Computed values

r²SCANh gives SrLa2Bi2Mg3O12 (space group #1) a static relative permittivity of 19.7.
r²SCAN+rVV10 gives Zn3BeTe4 (space group #215) a static relative permittivity of 9.9.
DFT (r2SCAN) predicts that Cu3PSe2S2 (space group #31) has a static relative permittivity of 11.5.
PBE0 gives ilmenite-type zinc metatitanate (space group #148) a static relative permittivity of 24.7. Experimentally, it has a static permittivity of 21 (ceramic, at microwave frequency).
r²SCAN+rVV10 gives Na2In2GeSe6 (space group #9) a static relative permittivity of 9.0.
DFT (r2SCAN) gives Sc2GeO5 (space group #15) a static relative permittivity of 11.3.
r²SCANh predicts that layered lithium niobite has a static relative permittivity of 14.5.
r²SCANh gives Ca2Ti3O8 (space group #12) a static relative permittivity of 40.8.
r²SCAN0 gives strontium dialuminate (space group #15) a static relative permittivity of 6.9.
hybrid DFT (HSE06) gives CaIn2P2 (space group #194) a static relative permittivity of 16.7.
hybrid DFT (HSE06) predicts that AZTS (space group #121) has a static relative permittivity of 8.8.
r²SCAN+U, with HSE06's ε∞ predicts that Cs4FeMo3O12 (space group Cc) has a static relative permittivity of 8.7.